hybrid DFT (HSE06) predicts that the (010) facet of ordered Mg0.5Zn0.5Se [Pmc21] (21.3 Å film) has an ionization potential of 6.48 eV.

r²SCAN+D3(BJ)-ATM gives the (010) facet of BiO6ScSr2 [P21/c] (11.6 Å film) an ionization potential of 6.17 eV.